First-principles data

Within PBEsol (partly with r2SCAN force constants) + T-matrix and Boltzmann transport, Mg on C's site in 4H-SiC in P63mc (4H polytype, quasi-cubic (k) C site, charge +4, Mg relaxed off the site, like an interstitial beside a vacancy, no free-carrier scattering, 1e20 defects/cm³) (remark: the same calculation in r2SCAN missed its lab check on dopants that give free carriers; from a small supercell, whose images affect the defect strongly; rough, as an atom is too loosely held to be harmonic) is found to have a mean phonon-defect scattering rate from the mass change alone (2 THz) of 0.016 ns⁻¹, a mean phonon-defect scattering rate from the mass change alone (3 THz) of 0.086 ns⁻¹, a mean phonon-defect scattering rate from the mass change alone (4 THz) of 0.30 ns⁻¹, a mean phonon-defect scattering rate from the mass change alone (6 THz) of 2.2 ns⁻¹, a mean phonon-defect scattering rate from the mass change alone (8 THz) of 11 ns⁻¹ and a mean phonon-defect scattering rate from the mass change alone (12 THz) of 7.1 ns⁻¹.